DFT results

ScAu (Pm-3m)
functional: r2SCAN
remark: has imaginary modes
minimum phonon frequency (negative if imaginary): -19 1/cm
frequency of the highest phonon mode: 253 1/cm

Nb2Se3 (P21/m)
functional: r2SCAN
remark: has imaginary modes
minimum phonon frequency (negative if imaginary): -21 1/cm
frequency of the highest phonon mode: 315 1/cm

cubic Rb3Bi (Fm-3m)
functional: r2SCAN+rVV10
remark: has imaginary modes
minimum phonon frequency (negative if imaginary): -10 1/cm
frequency of the highest phonon mode: 90 1/cm
highest LO phonon frequency at Γ: 83 1/cm

CuMg3O4 (Pm-3m)
functional: r2SCAN
remark: has imaginary modes
minimum phonon frequency (negative if imaginary): -375 1/cm

Rb2NaScBr6 (Fm-3m)
functional: r2SCAN+rVV10
remark: has imaginary modes
minimum phonon frequency (negative if imaginary): -31 1/cm
frequency of the highest phonon mode: 290 1/cm
highest LO phonon frequency at Γ: 290 1/cm

In2CrSbO8 (Cmmm)
functional: r2SCAN+U
remark: has imaginary modes
minimum phonon frequency (negative if imaginary): -47 1/cm
frequency of the highest phonon mode: 804 1/cm
highest LO phonon frequency at Γ: 783 1/cm

AgNbO(SeO3)2 (Cmcm)
functional: r2SCAN+rVV10
remark: has imaginary modes
minimum phonon frequency (negative if imaginary): -112 1/cm
frequency of the highest phonon mode: 915 1/cm

CuNiRhF6 (P42nm)
functional: r2SCAN+U
remark: has imaginary modes
minimum phonon frequency (negative if imaginary): -174 1/cm

Na2NiGaF7 (Imma)
functional: r2SCAN+U
remark: has imaginary modes
minimum phonon frequency (negative if imaginary): -33 1/cm
frequency of the highest phonon mode: 620 1/cm
highest LO phonon frequency at Γ: 607 1/cm

Ag4AlF7 (C2/m)
functional: r2SCAN
remark: has imaginary modes
minimum phonon frequency (negative if imaginary): -24 1/cm
frequency of the highest phonon mode: 684 1/cm
highest LO phonon frequency at Γ: 684 1/cm

N2TeSe2 (C2/m)
functional: r2SCAN+rVV10
remark: has imaginary modes
minimum phonon frequency (negative if imaginary): -19 1/cm
frequency of the highest phonon mode: 2398 1/cm

Sr3Fe2PdO9 (P-3m1)
functional: r2SCAN+U
remark: has imaginary modes
minimum phonon frequency (negative if imaginary): -117 1/cm